DFT results

CaCdPb (space group P6̄2m, no. 189); r2SCAN+D3(BJ) (remark: doubtful); density of states N(E) averaged over approximately E_F ± 0.2 eV: 0.164 states/eV per atom
AgCu₂Sn (space group Pmn2₁, no. 31), biaxial ε_∥ = +1%, (001) plane; LDA; density of states N(E) averaged over approximately E_F ± 0.2 eV: 0.287 states/eV per atom
Ga₂Pd (space group I4/mcm, no. 140); PBEsol; density of states N(E) averaged over approximately E_F ± 0.2 eV: 0.399 states/eV per atom
Ag (space group R3̄m, no. 166); SCC-DFTB (tight binding); density of states N(E) averaged over approximately E_F ± 0.2 eV: 0.343 states/eV per atom; Fermi-surface average of v_F: 11.25 10⁵ m/s
SnAs2S2Te2 (space group I-4m2); PBE; density of states N(E) averaged over approximately E_F ± 0.2 eV: 0.605 states/eV per atom
SbTaS2Se2 (space group P-6m2), +1% uniaxial strain along [11-20]; vdW-DF-C09; density of states N(E) averaged over approximately E_F ± 0.2 eV: 0.617 states/eV per atom
NiSi (space group Pmmn, no. 59), under uniaxial strain of +3.6% in the [010] direction, other dimensions fixed; PW91; density of states N(E) averaged over approximately E_F ± 0.2 eV: 0.299 states/eV per atom; Fermi-surface average of v_F: 5.595 10⁵ m/s
AlAs₄Sc₂Y (space group Pmmm, no. 47), at 5 GPa; PBE; density of states N(E) averaged over approximately E_F ± 0.2 eV: 0.126 states/eV per atom
Co₃Fe₃Pt₂ (space group Pmmm, no. 47); LDA; density of states N(E) averaged over approximately E_F ± 0.2 eV: 1.230 states/eV per atom; spin polarisation of the electronic states near the Fermi level: -25.74 %; max. atomic spin moment m_s: 2.531 Bohr magnetons
AlCoCuNi (space group P4mm, no. 99); PBEsol; density of states N(E) averaged over approximately E_F ± 0.2 eV: 0.893 states/eV per atom; spin polarisation of the electronic states near the Fermi level: -53.95 %; max. atomic spin moment m_s: 1.451 Bohr magnetons
CoFeNiPt (space group Pmmm, no. 47), +1.5% biaxial strain in (001), no Poisson relaxation; PBE; density of states N(E) averaged over approximately E_F ± 0.2 eV: 0.776 states/eV per atom; Fermi-surface average of v_F: 3.289 10⁵ m/s; spin polarisation of the electronic states near the Fermi level: -58.00 %; max. atomic spin moment m_s: 3.011 Bohr magnetons; E_strained − E_unstrained: 6.801 meV/atom; ⟨σ_∥⟩ (tension positive): 6.504 GPa
AsTe (space group Fm3̄m, no. 225); r2SCAN (remark: doubtful); density of states N(E) averaged over approximately E_F ± 0.2 eV: 0.514 states/eV per atom; Fermi-surface average of v_F: 15.10 10⁵ m/s